Computed values

Calculations on the gas-phase dissociative ionization e⁻ + Hf(NHMe)4 → Hf(NHMe)3 + NHMe⁺ (rearranged) + 2 e⁻ with PBE0-D3(BJ)//ωB97X-D3(BJ) (remark: not checked against measurements) yield a thermodynamic energy threshold E<sub>thr</sub> at 0 K of 10.18 eV. With ωB97M-V//ωB97X-D3(BJ), we obtain for dissociative electron ionisation of an isolated ZrCl(OH)<sub>2</sub> molecule into Zr(OH)<sub>2</sub>⁺, atomic chlorine and 2 outgoing electrons (remark: not checked against measurements) a thermodynamic energy threshold E<sub>thr</sub> at 0 K of 11.56 eV. Calculations on a C atom (bonded to H, O and C, and to Mo of the surface) of intact adsorbed benzaldehyde on Mo(110)-(2×1) with 0.5 ML of O in threefold hollow sites (adsorbed at an areal density of 0.89/nm²) with PBEsol ΔSCF on r2SCAN+rVV10 geometries (remark: not checked against measurements) yield a core-level C 1s binding-energy shift (relative to C bonded to H, O and C in gaseous benzaldehyde, after adding the adsorbate-free surface's work function) of -3.44 eV. Calculations on an isolated pair of neutral B and Y atoms (lowest electronic state found, classical scattering by the repulsive part of the potential, by centre-of-mass energy) with scalar-relativistic ωB97M-V (remark: not checked against measurements) yield a σ<sub>MT</sub>(E = 100 eV) of 2.42 Å², a σ<sub>MT</sub>(E = 300 eV) of 1.35 Å², a σ<sub>MT</sub>(E = 1000 eV) of 0.597 Å² and a σ<sub>MT</sub>(E = 3000 eV) of 0.247 Å². Calculations on an O atom (bonded to 4 In; 3.01 Å from the defect) at an O vacancy (charge 0; the missing O was bonded to 2 In and 1 Zn; nearest metals In at 1.6 Å, In at 2.3 Å, Ga at 2.8 Å, Zn at 2.9 Å and Ga at 3.4 Å) in a-In–Ga–Zn–O with cation ratio In:Ga:Zn = 3:2:1 with r²SCAN (remark: not checked against measurements; a learned potential made the glass; with the core hole its sign may differ) yield an O 1s binding energy shift in the initial-state approximation, relative to the O mean in the pristine film of 0.19 eV and a change in the atom's initial-state O 1s binding energy on introducing the defect of -0.34 eV. Calculations on an O atom (bonded to 1 In, 1 Ga and 1 Zn at 1.83 to 2.08 Å) in a-In–Ga–Zn–O with cation ratio In:Ga:Zn = 2:1:2 (pristine structure from quench run 1) with r²SCAN (remark: such values missed their lab check; a learned potential made the glass) yield a ¹⁷O NMR quadrupolar coupling parameter C_Q of 5.40 MHz and an EFG tensor asymmetry of 0.61. With r²SCAN, we obtain for an In atom (neighbours O at 2.05, 2.09, 2.12, 2.20 and 2.22 Å; nearest metal Ga at 3.10 Å) in non-crystalline In-Ga oxide of metal composition In:Ga = 2:1 (pristine structure from quench run 2) (remark: not checked against measurements; a learned potential made the glass) an In 1s binding energy shift in the initial-state approximation, relative to the In mean in the pristine film of -0.01 eV. Calculations on ZnMe2 adsorbed on fluorinated monoclinic HfO2(-111), with 18.3 F per nm² (coverage 0.76 per nm², intact) with rev-vdW-DF2//r2SCAN+rVV10 (remark: not checked against measurements; the surface is metastable, as it has a lower form) yield an adsorbate binding energy E<sub>b</sub> (more negative = stronger binding) of -0.31 eV. With rev-vdW-DF2//r2SCAN+rVV10, we obtain for the reaction BuPO3H2 → O2P(OH)Bu* + H* (by O-H scission; BuPO3H2 = butylphosphonic acid) on pristine Co(0001) (1.47 nm² periodic slab model) (remark: r2SCAN+rVV10 missed its lab check on barriers) a ΔE‡ (from the adsorbed state) of 0.32 eV and an apparent barrier (transition state vs. separated reactants) of -0.93 eV. Calculations on slip by 1/3[1-100] on the (0001) plane in indium nitride (P6<sub>3</sub>mc, no. 186) (glide-set plane, stretched 3% along the slip-plane normal, with the work term of that constant normal stress included in the energy) with PBEsol on r2SCAN geometries (remark: not checked against measurements) yield an unstable stacking-fault energy, relaxed only along the normal of 1230 mJ/m² and a generalised stacking fault energy at complete slip, with relaxation restricted to the normal direction of 49.6 mJ/m². With ωB97M-V/SMD//B3LYP-D4, we obtain for the Si-Si dimer bond cleavage step of silicon etching by aqueous OH⁻ (modeled at Si(OH)-Si in a cage of nine Si atoms cut from Si(100) and capped with H) (direct mechanism with no adduct intermediate, 3 additional explicit waters, etchant concentration 1 mol/L) (remark: this method missed its lab check; a lower path may exist) a gas-phase electronic contribution to the activation free energy at 25 °C of 56.2 kJ mol⁻¹, a ΔΔG‡_solv (continuum model, 25 °C) of 9.9 kJ mol⁻¹, a zero-point correction to the Gibbs free energy barrier at 25 °C of -7.3 kJ mol⁻¹, a thermal enthalpy correction to ΔG‡ (excluding ZPE) at 25 °C of -2.8 kJ mol⁻¹ and a -TΔS term in the Gibbs free energy barrier at 25 °C of 9.6 kJ mol⁻¹. With scalar-relativistic r2SCAN, we obtain for the isolated neutral Mg–Ar diatomic system (lowest-lying electronic state obtained) a HOMO eigenvalue at an interatomic distance of 0.125 Å of -4.47 eV, a HOMO eigenvalue at an interatomic distance of 0.15 Å of -4.85 eV, a HOMO eigenvalue at an interatomic distance of 0.2 Å of -5.30 eV, a HOMO eigenvalue at an interatomic distance of 0.25 Å of -5.35 eV, a HOMO eigenvalue at an interatomic distance of 0.3 Å of -4.34 eV and a HOMO eigenvalue at an interatomic distance of 0.35 Å of -6.15 eV.